According to r²SCAN, a neutral missing nitrogen atom (v_{N}) in N₂O₃Zr₈ (No. 12) has a change of the net moment by a vacancy of 0.00 μB.
According to HSE06, AgNb₂Se₄ (No. 63) has a theoretical least direct gap of 0.40 eV.
According to r²SCAN, Re₄YZr (No. 186) has a net magnetic moment of 0.00 μB per atom.
At the r²SCAN level, Ag₁₄Ca₂Pd₃ (No. 166) shows a bulk modulus of 91 GPa.
According to r²SCAN, a (111)-oriented surface of PdPt₅ (No. 65) has a work function of 5.24 eV.
At the r²SCAN level, a (10-12)-oriented surface of HfTi₂ (No. 191) shows a surface energy of 2.12 J/m².
According to r2SCAN+rVV10, a (001)-oriented surface of ScTe₂Zr₂ (No. 139) has a work function of 4.24 eV.
According to HSE06+D3, AgCs (No. 63) has a density of 4.82 g/cm³ and an energy above competing phases of 157 meV/atom.
At the r2SCAN+rVV10 level, As₄Cs₂Sb₂Te (No. 2) shows a shear modulus of 5 GPa and a Young's modulus of 14 GPa.
At the r2SCAN+rVV10 level, VMn5Sn10Sb2 (F222) shows a largest atomic moment of 3.64 μB, a magnetisation of 0.13 T and a size of the spin polarisation at Fermi level of 21 %.
At the r2SCAN+rVV10 level, the (010) surface of AgCd2GaSe2S2 (Cm) shows a surface energy of 0.35 J/m².
At the r²SCAN level, a (001)-oriented surface of Cu₂NiSr₃ (No. 63) (no spin) shows a work function of 2.70 eV.
According to r²SCAN, Bi₂Co₆Ni₂Sn₁₁Te₁₁ (No. 2) has a volume of 24.3 Å³ per atom.
At the r²SCAN level, the (101) surface of Th5AgIn2 (I4/mcm) shows a surface energy of 1.01 J/m².
At the r²SCAN level, a (11-1)-oriented surface of AsCu₃S₂Se₂ (No. 5) shows a surface energy of 0.33 J/m².
According to r²SCAN, Al₄CoIr₃Y₄ (No. 6) has a theoretical band gap of 0.00 eV.
According to r2SCAN+rVV10, Al₄GaSb₅ (No. 36) has a shear modulus of 32 GPa and a Young's modulus of 81 GPa.
According to r2SCAN+rVV10, Cl₄Nb₃Se₈ (No. 2) has a net magnetic moment of 0.00 μB per atom.
At the r²SCAN level, TiNb5C3 (P31m) shows a net magnetic moment of 0.00 μB per atom.
At the a search for hops corrected in HSE06 (with a learned potential, which alone relaxed some or all structures) level, Mg3Se2S (P63/mmc) (ion: Mg, by: vacancy, directions: 1) shows a migration barrier for Mg by vacancies along the easiest path, by HSE06 of 0.20 eV.
At the RPBE against the same mixture relaxed again level, B₃C₁₃K₂ (No. 191) (compare: mixture) shows an energy in RPBE above the mixture of its competing phases of 29 meV per atom.
At the r²SCAN level, Hf2VMoSi2 (P-4m2) shows a bulk modulus of 181 GPa.
At the r²SCAN level, K2Li6CeO6 (R-3) shows a bulk modulus of 43 GPa.
At the r²SCAN level, C₄Hf₅N (No. 166) shows a volume of 12.3 Å³ per atom.